| crystal | case | functional | remark | result |
|---|---|---|---|---|
| amorphous In-Ga-Zn-O (In:Ga:Zn = 1:3:2) | O atom (bonded to 1 In, 1 Ga and 2 Zn at 1.86 to 2.24 Å), defect-free, quenched sample 6 | LAK on r²SCAN geometries | such values missed their lab check; a learned potential made the glass | nuclear quadrupole coupling constant C_Q of ¹⁷O 2.19 MHz |
| amorphous GaZnO_x (Ga/Zn = 1/5) | O atom (bonded to 1 Ga and 3 Zn; 3.72 Å from the defect) at interstitial H (charge -1; as a hydroxyl; nearest metals Zn at 2.5 Å, Zn at 2.5 Å, Zn at 3.3 Å, Zn at 3.4 Å and Zn at 3.6 Å) | HSE06 on r²SCAN geometries | such values missed their lab check; a learned potential made the glass; it may ionize in a larger cell; metals trap two of the electrons, and in HSE06 such forms are almost never as stable as charge +1 | nuclear quadrupole coupling constant C_Q of ¹⁷O 2.18 MHz |
| amorphous In-Ga-Zn-O (In:Ga:Zn = 3:2:1) | O atom (bonded to 1 In, 1 Ga and 2 Zn; 3.51 Å from the defect) at interstitial H (charge -1; as a hydroxyl; nearest metals Zn at 2.4 Å, Zn at 2.6 Å, Ga at 2.7 Å, In at 2.7 Å and In at 3.0 Å) | DFT-r2SCAN | such values missed their lab check; a learned potential made the glass; metals trap two of the electrons, and in HSE06 such forms are almost never as stable as charge +1; includes a lasting rearrangement of the glass | nuclear quadrupole coupling constant C_Q of ¹⁷O -3.68 MHz; η<sub>Q</sub> 0.31 |
| amorphous InGaO_x (In/Ga = 1/5) | O atom (bonded to 3 Ga; 3.23 Å from the defect) at interstitial H (charge -1; as a hydroxyl; nearest metals Ga at 2.6 Å, Ga at 2.6 Å, Ga at 2.7 Å, Ga at 2.8 Å and Ga at 3.0 Å) | LAK on r²SCAN geometries | such values missed their lab check; a learned potential made the glass; metals trap two of the electrons, and in HSE06 such forms are almost never as stable as charge +1; includes a lasting rearrangement of the glass; the sign means little, as η is near 1 | nuclear quadrupole coupling constant C_Q of ¹⁷O -3.70 MHz |
| amorphous InGaO_x (In/Ga = 3/1) | O atom (bonded to 2 In and 1 Ga; 2.87 Å from the defect) at interstitial H (charge -1; as H on metal; nearest metals In at 1.8 Å, In at 1.9 Å, Ga at 2.8 Å, In at 3.1 Å and In at 3.4 Å) | DFT-r2SCAN | such values missed their lab check; a learned potential made the glass; usually not the lowest form at this charge | nuclear quadrupole coupling constant C_Q of ¹⁷O 5.89 MHz; η<sub>Q</sub> 0.49 |
| amorphous InGaO_x (In/Ga = 1/1) | O atom (neighbours Ga at 1.86 Å (which has 4 O), In at 2.19 Å (5 O), In at 2.21 Å (6 O), In at 2.45 Å (6 O); 2.72 Å from the defect) at interstitial H (charge -1; as H on metal; nearest metals In at 1.8 Å, In at 2.1 Å, In at 3.1 Å, Ga at 3.3 Å and Ga at 3.3 Å) | HSE06 on r²SCAN geometries | such values missed their lab check; a learned potential made the glass; usually not the lowest form at this charge; includes a lasting rearrangement of the glass | nuclear quadrupole coupling constant C_Q of ¹⁷O -3.90 MHz; η<sub>Q</sub> 0.50 |
| amorphous In-Ga-Zn-O (In:Ga:Zn = 2:1:3) | O atom (bonded to 3 In and 1 Zn; 3.72 Å from the defect) at interstitial H (charge -1; as a hydroxyl; nearest metals Zn at 2.3 Å, Zn at 2.4 Å, Zn at 2.5 Å, Zn at 2.6 Å and In at 2.8 Å) | LAK on r²SCAN geometries | such values missed their lab check; a learned potential made the glass; metals trap two of the electrons, and in HSE06 such forms are almost never as stable as charge +1; includes a lasting rearrangement of the glass | nuclear quadrupole coupling constant C_Q of ¹⁷O -2.47 MHz |
| amorphous InZnO_x (In/Zn = 2/1) | O atom (bonded to 4 In at 2.14 to 2.28 Å), defect-free, quenched sample 6 | r²SCAN with semicore states | such values missed their lab check; a learned potential made the glass | nuclear quadrupole coupling constant C_Q of ¹⁷O -2.65 MHz |
| amorphous GaZnO_x (Ga/Zn = 1/1) | O atom (bonded to 2 Ga and 1 Zn; 2.77 Å from the defect) at an O vacancy holding two H (charge 0; as two H on metals; the missing O was bonded to 2 Ga and 1 Zn; nearest metals Ga at 1.8 Å, Zn at 2.0 Å, Zn at 3.0 Å, Zn at 3.1 Å and Ga at 3.2 Å) | LAK on r²SCAN geometries | such values missed their lab check; a learned potential made the glass; includes a lasting rearrangement of the glass | nuclear quadrupole coupling constant C_Q of ¹⁷O 4.71 MHz |
| amorphous InGaO_x (In/Ga = 2/1) | O atom (bonded to 1 In and 2 Ga; 3.30 Å from the defect) at an O vacancy with one H 2.6 Å away (charge -1; as H on metal; the missing O was bonded to 2 In and 1 Ga; the metals nearest to the vacant site are In at 1.4 Å, In at 1.9 Å, Ga at 2.2 Å, In at 3.4 Å and In at 3.4 Å) | DFT-r2SCAN | such values missed their lab check; a learned potential made the glass; metals trap two of the electrons, and in HSE06 such forms are almost never as stable as charge +1 | nuclear quadrupole coupling constant C_Q of ¹⁷O 5.14 MHz; η<sub>Q</sub> 0.09 |
| amorphous In-Ga-Zn-O (In:Ga:Zn = 10:1:1) | O atom (bonded to 3 In at 2.06 to 2.11 Å), defect-free, quenched sample 7 | LAK on r²SCAN geometries | such values missed their lab check; a learned potential made the glass | nuclear quadrupole coupling constant C_Q of ¹⁷O 3.15 MHz |
| amorphous InGaO_x (In/Ga = 1/2) | O atom (bonded to 3 In at 2.10 to 2.13 Å), defect-free, quenched sample 6 | r²SCAN with semicore states | such values missed their lab check; a learned potential made the glass | nuclear quadrupole coupling constant C_Q of ¹⁷O 4.49 MHz |
| amorphous In-Ga-Zn-O (In:Ga:Zn = 2:3:1) | O atom (bonded to 2 In and 1 Ga; 3.88 Å from the defect) at interstitial H (charge +1; as a hydroxyl; nearest metals Ga at 2.4 Å, In at 2.5 Å, Ga at 2.5 Å, Ga at 2.8 Å and Ga at 3.0 Å) | LAK on r²SCAN geometries | such values missed their lab check; a learned potential made the glass; includes a lasting rearrangement of the glass | nuclear quadrupole coupling constant C_Q of ¹⁷O 4.35 MHz |
| amorphous InZnO_x (In/Zn = 1/5) | O atom (bonded to 4 Zn; 3.68 Å from the defect) at an O vacancy (charge +2; the missing O was bonded to 3 In and 1 Zn; nearest metals In at 2.3 Å, In at 2.4 Å, In at 2.7 Å, Zn at 2.8 Å and Zn at 3.2 Å) | HSE06 on r²SCAN geometries | such values missed their lab check; a learned potential made the glass | nuclear quadrupole coupling constant C_Q of ¹⁷O -2.04 MHz |
| amorphous GaZnO_x (Ga/Zn = 5/1) | O atom (bonded to 3 Ga; 3.09 Å from the defect) at an O vacancy (charge 0; the missing O was bonded to 3 Ga; nearest metals Ga at 1.5 Å, Ga at 1.7 Å, Ga at 2.9 Å, Ga at 3.0 Å and Zn at 3.5 Å) | LAK on r²SCAN geometries | such values missed their lab check; a learned potential made the glass | nuclear quadrupole coupling constant C_Q of ¹⁷O 4.67 MHz |
| amorphous InZnO_x (In/Zn = 1/1) | O atom (bonded to 3 In and 1 Zn at 1.99 to 2.20 Å), defect-free, quenched sample 5 | LAK on r²SCAN geometries | such values missed their lab check; a learned potential made the glass; the sign means little, as η is near 1 | nuclear quadrupole coupling constant C_Q of ¹⁷O -1.26 MHz |